DFT results

LDA predicts that C2CuN2Se2 (C2/m, No. 12) (P = 1 GPa) (remark: doubtful) has a density of states within about 0.2 eV of the Fermi level of 0.323 states/eV per atom and a largest spin moment on one atom of 0.000 μB.

LDA predicts that Zr3Ni2Cu (Cmmm) has a density of states within about 0.2 eV of the Fermi level of 1.121 states/eV per atom.